Within DFT-r2SCAN, a Sn-for-Sb substitution in monoclinic As1 Ga3 P1 Sb1 [P21] (1-in-8 replacement) (remark: doubtful) is found to have a substitution energy of 0.9 eV.

the tetragonal Ir1 Mg5 Pd4(110) surface [P4/mmm] (film thickness 9.0 Å) was studied in DFT-PBEsol (remark: doubtful), where its electronic density of states near the Fermi level (within about 0.2 eV) equals 0.464 states/eV per atom.

Within PBEsol+SOC, rhombohedral Al4 Mn1 Pt2 [R-3m] is found to have a total magnetic moment per atom of 0.3 Bohr magnetons per atom.

A vanadium-for-Ti substitution (site 2 of 2) in monoclinic Ca3 La1 O12 Ti4 [Pm] (1-in-8 replacement) was studied in DFT-PBEsol, where its electronic density of states near the Fermi level (within about 0.4 eV) equals 0.204 states/eV per atom, its spin polarization near E_F equals 30.44 % and its net spin magnetization integrated over the cell equals 2.367 μB.

the tetragonal Br1 Cl2 Rb1 Sr1(101) surface [P4/mbm] (film thickness 9.4 Å) was studied in DFT-PBEsol, where its calculated energy band gap equals 4.3 eV.

Within DFT-PBEsol, a Sn-for-Si substitution (next to 1 C) in orthorhombic C1 Ge1 Si6 [Amm2] (1-in-24 replacement) is found to have an electronic density of states near the Fermi level (within about 0.4 eV) of 0.151 states/eV per atom.

trigonal Sb2 Se1 Y3 [P-3m1] was studied in PET-OMAD-S (machine-learned potential), where its E_f equals -1.4 eV per atom.

Within HISS, a (100)-oriented surface of tetragonal uranium nitride chloride (UNCl) [P4/nmm] (film thickness 3.8 Å) is found to have a total magnetic moment per atom of 0.7 Bohr magnetons per atom.

Within DFT-r2SCAN, neutral interstitial B in hexagonal vanadium monosulfide (VS) [P-6m2] (supercell of 36 atoms) is found to have an electronic density of states near the Fermi level (within about 0.4 eV) of 0.684 states/eV per atom.

P substituting for O in Li3SrNb4O12 [Im-3] (1 in 24) was studied in DFT-r2SCAN, where its a-axis length equals 7.771 Å, its average nearest-neighbor distance at the 3-coordinate dopant site equals 2.352 Å and its lattice volume change on a per-atom basis equals 4.913 %.

Within PBEsol+DMFT, the tetragonal Ge2 Ni2 Sc1(100) surface [I4/mmm] (film thickness 3.9 Å) is found to have a largest long-lived d-shell local moment in the paramagnetic state of 0.047 μB, a largest instantaneous d-shell moment m_inst of 0.984 μB and a quasi-particle mass in units of the bare band mass of 1.147.

Within DFT-r2SCAN, neutral antisite Ni on the S sublattice in orthorhombic nickel(II) sulfate (NiSO4) [Cmcm] (supercell of 36 atoms) (remark: not the ground state; doubtful) is found to have a calculated electronic gap between occupied and empty levels of 0.597 eV.

Within SevenNet-0 (machine-learned potential), the (101) surface of ZrGeO4 [I41/a] (13.3 Å film) is found to have a γ_surf of 1.3 J m-2.

Within DFT-PBEsol, a Mn-for-Ru substitution in tetragonal Ru1 Ta2 W2 [I4/mmm] (1-in-5 replacement) is found to have an electronic density of states near the Fermi level (within about 0.4 eV) of 0.644 states/eV per atom.

Within HISS+SOC, a 2D sheet of monoclinic Hf1 Se3 Tl2 [P21/m] (2-layer) is found to have a CBM depth below vacuum of 3.3 eV.

Neutral interstitial O in tetragonal B2 Co9 Ge4 [I-42m] (30-site supercell, all Δμ = 0 relative to the elemental phases) was studied in optPBE-vdW (remark: doubtful: it includes the strain energy of another functional's geometry), where its defect formation enthalpy ΔH_f equals 0.7 eV.

orthorhombic Co1 Pd5 [Cmmm] was studied in DFT-PBEsol, where its K_0 equals 205 GPa.

As measured, LuB12 (phase not stated) has a work function of 4.3 eV (compact sample, effective value at 1900 K, thermionic emission). A (001)-oriented surface of cubic lutetium dodecaboride (LuB12) [Fm-3m] (film thickness 11.1 Å) was studied in DFT-r2SCAN, where its WF equals 5.5 eV.

A Pb-for-P substitution in monoclinic ordered RuAs1.5P0.5 [Pm] (1-in-4 replacement) was studied in DFT-PBEsol, where its substitution energy equals 2.5 eV.

Within DFT-HSE06, the tetragonal Be1 Cd1 Se2(110) surface [I-42d] (film thickness 8.0 Å) is found to have a γ_surf of 0.4 J m-2.

Within DFT-r2SCAN, the rhombohedral Rh2 Sr1 Zn1(10-10) surface [R-3m] (film thickness 7.6 Å) is found to have a γ_surf of 1.4 J m-2.

Within DFT-HSE06, a (100) surface slab of Ca1 Ga3 Zn1 (approx. thickness 8 Å, Eu instead of the outermost Ca) is found to have a total magnetic moment per atom of 0.7 Bohr magnetons per atom.

orthorhombic Al1 Ga2 Ni1 Ru2 Ti3 [Amm2] was studied in DFT-r2SCAN, where its electronic density of states near the Fermi level (within about 0.4 eV) equals 0.612 states/eV per atom.

AgInSn [P2/m] was studied in r2SCAN+rVV10, where its electronic density of states near the Fermi level (within about 0.4 eV) equals 0.343 states/eV per atom.